DFT results

compound, space group, theory, HSE06 diffusion barrier for interstitial copper along the most favourable path [eV]
trigonal FeKSiO₄, "P31c, trigonal", "HSE06 (on a learned potential's structures, which DFT didn't relax again where its forces were small, with any size correction from that potential's own relaxations, and in HSE06's lattice)", 0.861